| formula | symmetry | case | functional | remark | N↑ − N↓ in the atom's Voronoi cell [electrons] |
|---|---|---|---|---|---|
| 4H-SiC | P63mc | Ag on Si's site, 4H polytype, charge 0, spin 3/2, on the hexagonal site of Si, about C3v symmetry, nucleus: Ag with 4 C at 2.14 to 2.15 Å, part of the defect and with the most spin | DD-PBE0 on HSE06 geometries | - | 0.472 |
| hexagonal La2O3 | No. 164 | Cu_{La} defect, charge +2, spin 1, about C1 symmetry, nucleus: La with 7 O at 2.34 to 2.81 Å, 2.72 Å from the atom with the most spin, mean of 2 alike | r2SCAN on HSE06 geometries | a lower, rearranged state exists | -0.006 |